Calculations on an O atom (bonded to 2 In and 2 Zn; 2.53 Å from the defect) at an O vacancy holding one H (charge -1; as H on metal; the missing O was bonded to 3 In and 1 Zn; nearest metals In at 1.7 Å, Zn at 2.0 Å, Zn at 2.2 Å, Zn at 2.7 Å and Zn at 3.0 Å) in a-InZnO (In:Zn = 1:3) with HSE06 on r²SCAN geometries (remark: such values missed their lab check; a learned potential made the glass; it may ionize in a larger cell; metals trap two of the electrons, and in HSE06 such forms are almost never as stable as charge +1) yield a ¹⁷O QCC (C_Q) of -2.98 MHz. With HSE06 on r²SCAN geometries, we obtain for an O atom (bonded to 2 In, 1 Ga and 1 Zn at 1.89 to 2.36 Å) in a-InGaZnO$_{4}$ (pristine structure from quench run 1) (remark: such values missed their lab check; a learned potential made the glass) a ¹⁷O QCC (C_Q) of 1.63 MHz. Calculations on an O atom (bonded to 1 Ga and 2 Zn; 3.60 Å from the defect) at an O vacancy holding one H (charge -1; as H on metal; the missing O was bonded to 2 Ga and 2 Zn; nearest metals Ga at 1.8 Å, Zn at 2.6 Å, Zn at 2.8 Å, Zn at 3.3 Å and Zn at 3.4 Å) in a-GaZnO (Ga:Zn = 1:2) with r²SCAN (remark: such values missed their lab check; a learned potential made the glass; metals trap two of the electrons, and in HSE06 such forms are almost never as stable as charge +1; includes a lasting rearrangement of the glass) yield a ¹⁷O QCC (C_Q) of 5.55 MHz and an EFG asymmetry parameter η of 0.45. Calculations on an O atom (bonded to 3 In and 1 Zn at 1.89 to 2.29 Å) in amorphous InGaZnO_x (In/Ga/Zn molar ratio 2/1/2) (pristine structure from quench run 1) with HSE06 on r²SCAN geometries (remark: such values missed their lab check; a learned potential made the glass; the sign means little, as η is near 1) yield a ¹⁷O QCC (C_Q) of -1.37 MHz.